Calculated properties

compound & space group & method & result \\
\hline
CaFeB$_4$ (calcium iron boride) & Cmmm, No. 65 & DFT (r2SCAN) & Fe 3d electron count per atom (filled states) 6.7; mean energy of the filled iron 3d states measured from the Fermi level -2.32 eV; B 2p electron count per atom (filled states) 2.7; mean energy of the filled boron 2p states measured from the Fermi level -3.95 eV \\
CeSnCl$_6$ (cerium tin chloride) & P-31c, No. 163 & r2SCAN+rVV10 & Cl 3p electron count per atom (filled states) 5.3; band center ε_3p − E$_{VBM}$ of occupied Cl states -2.66 eV \\
Ni$_4$Fe$_4$PdS$_8$ (nickel iron palladium sulfide) & F-43m, No. 216 & DFT (r2SCAN) & S 3p electron count per atom (filled states) 4.7; mean energy of the filled sulfur 3p states measured from the Fermi level -5.00 eV \\
Ba$_2$RhF$_8$ (barium rhodium fluoride) & C2/m, No. 12 & DFT (r2SCAN) & Ba 5p electron count per atom (filled states) 5.9; band center ε_5p − E$_{VBM}$ of occupied Ba states -9.86 eV; Rh 4d electron count per atom (filled states) 6.6; band center ε_4d − E$_{VBM}$ of occupied Rh states -3.30 eV; F 2p electron count per atom (filled states) 5.7; band center ε_2p − E$_{VBM}$ of occupied F states -3.12 eV \\